Calculated properties

Within DFT (r2SCAN), a vacancy of N in beta-Si3N4 (P63/m) (in its lowest form at each charge) (remark: not checked against measurements) is found to have a relaxation volume in charge state 0 of -1.9 Å3.
C$_\text{i}$ in SiTa$_2$ (I4/mcm) was studied in DFT (r2SCAN), where its relaxation volume V$_{rel}$ calculated with a supercell of 192 lattice sites equals 9.2 Å3, its separation between the defect atom and its nearest Ta neighbour equals 2.00 angstrom and its Q$_{Bader}$(C), defect atom equals -1.60 e.
Al$_\text{i}$ in 3C-CSi (in the lowest-energy configuration along its migration path) was studied in hybrid DFT (HSE06) (remark: not checked against measurements), where its trace of the relaxation volume tensor for q = +3, E$_F$ at the VBM equals 10.9 Å3 and its relaxation volume for q = +3, E$_F$ at the CBM equals 9.7 Å3.
Within DFT (r2SCAN), In on Mg's site next to a vacancy of Mg in MgO (Fm-3m) (in the lowest form on its migration path) (remark: a rival form or path lies close; not checked against measurements) is found to have a trace of the relaxation volume tensor for q = -1, E$_F$ at the VBM of 8.3 Å3 and a relaxation volume for q = -1, E$_F$ at the CBM of -1.5 Å3.
Within DFT (r2SCAN), P on Ge's site next to a vacancy of Si in zinc-blende SiGe (F-43m) (an ordered alloy, in its lowest form at each charge) (remark: not checked against measurements) is found to have a trace of the relaxation volume tensor for q = +1, E$_F$ at the VBM of -13.6 Å3, a relaxation volume for q = +1, E$_F$ at the CBM of -16.4 Å3, a (dE_f/dε_∥)_min over orientations, (001) biaxial strain, tension positive, q = +1, E$_F$ = E$_{VBM}$ of 93 meV/%, a largest (most positive) strain derivative of the formation energy among defect orientations, (001) biaxial tension, charge state +1, Fermi level at the valence band maximum of 93 meV/%, a strain sensitivity of the defect formation energy under [110] uniaxial tensile stress, signed minimum over orientations (q = +1, Fermi level at VBM) of -20 meV/% and a strain coefficient of the formation energy (tension positive) for uniaxial loading along [110] with free lateral relaxation, most positive over orientations, charge +1, Fermi level at E$_V$ of 110 meV/%.
Within HSEsol, Sn$_\text{Zn}$ in OZn (lowest-energy structure taken separately for each charge) (remark: not checked against measurements) is found to have a trace of the relaxation volume tensor for q = +1, E$_F$ at the VBM of 12.4 Å3 and a relaxation volume for q = +1, E$_F$ at the CBM of 14.7 Å3.
Ti$_\text{Hf}$–C$_\text{O}$ in o-HfO$_2$ (Pca2$_1$) (lowest-energy structure taken separately for each charge) was studied in DFT (r2SCAN) (remark: the pair may not be bound; not checked against measurements), where its trace of the relaxation volume tensor for q = -3, E$_F$ at the VBM equals 10.8 Å3 and its relaxation volume for q = -3, E$_F$ at the CBM equals 5.4 Å3.
Within hybrid DFT (HSE06), F$_\text{i}$ in alpha-quartz O$_2$Si (in the lowest-energy configuration along its migration path) (remark: a rival form or path lies close; not checked against measurements) is found to have a trace of the relaxation volume tensor for q = -1, E$_F$ at the VBM of 29.4 Å3 and a relaxation volume for q = -1, E$_F$ at the CBM of 12.6 Å3.